Simulation summary

## buckled-dimer p(2×2) phase of the pristine Ge(100) surface, etch step CH2F2(g) → CH2F (on 1 Ge) + F (on 1 Ge) (CH2F2 breaking its C-F bond), 1.28 nm² slab model
r²SCAN+rVV10 results
remark: not checked against measurements
activation barrier (from the adsorbed state): 0.70 eV
transition-state energy (relative to the separated reactants): 0.36 eV
reverse barrier: 2.04 eV
overall barrier (largest rise from any state to a later one): 0.70 eV